Computed values

Task: estimate the r2SCAN+U result for Ag3MnF8 (space group #21).
Answer: average partial charge on silver by Bader partitioning 0.99 e, average partial charge on manganese by Bader partitioning 2.25 e and average partial charge on fluorine by Bader partitioning -0.65 e

Task: estimate the r2SCAN+rVV10 result for YMg2Sb2 (space group #164).
Answer: average partial charge on yttrium by Bader partitioning 1.61 e, average partial charge on magnesium by Bader partitioning 1.56 e and average partial charge on antimony by Bader partitioning -2.37 e

Q: What does DFT-r2SCAN give for CeSc3Ru3 (space group #160)?
A: The average partial charge on cerium by Bader partitioning is 0.87 e, the average partial charge on scandium by Bader partitioning is 1.46 e and the average partial charge on ruthenium by Bader partitioning is -1.75 e.

Q: What does r2SCAN+rVV10 give for K2Cd2OSe2 (space group #12)?
A: The average partial charge on potassium by Bader partitioning is 0.82 e, the average partial charge on cadmium by Bader partitioning is 0.85 e, the average partial charge on oxygen by Bader partitioning is -1.32 e and the average partial charge on selenium by Bader partitioning is -1.01 e.

Q: What does r2SCAN+rVV10 give for Au2AsTe (space group #8)?
A: The average partial charge on gold by Bader partitioning is -0.19 e, the average partial charge on arsenic by Bader partitioning is 0.16 e and the average partial charge on tellurium by Bader partitioning is 0.21 e.

Task: estimate the r2SCAN+rVV10 result for Rb2PtSe2 (space group Immm).
Answer: average partial charge on rubidium by Bader partitioning 0.78 e, average partial charge on platinum by Bader partitioning -0.15 e and average partial charge on selenium by Bader partitioning -0.70 e

Q: What does r2SCAN+rVV10 give for TlBaVSe4 (space group P21/m)?
A: The average partial charge on thallium by Bader partitioning is 0.64 e, the average partial charge on barium by Bader partitioning is 1.45 e, the average partial charge on vanadium by Bader partitioning is 1.41 e and the average partial charge on selenium by Bader partitioning is -0.88 e.

Task: estimate the DFT-r2SCAN result for SrPtZnGe2 (space group I-4m2).
Answer: average partial charge on strontium by Bader partitioning 1.39 e, average partial charge on platinum by Bader partitioning -1.04 e, average partial charge on zinc by Bader partitioning 0.28 e and average partial charge on germanium by Bader partitioning -0.32 e